Computed values

Within HSE06 hybrid DFT, a neutral Co vacancy (next to 3 Ga and 6 Hf) in Hf3Co2Ga4 in P3 (27-atom cell) is found to have a DOS within ~0.4 eV of E_F of 0.330 states/eV per atom.
Within HSE06 hybrid DFT, monoclinic Nb₂W₈Mo (0 0 1) in No. 12 (13.7 Å slab) is found to have a DOS within ~0.2 eV of E_F of 0.553 states/eV per atom.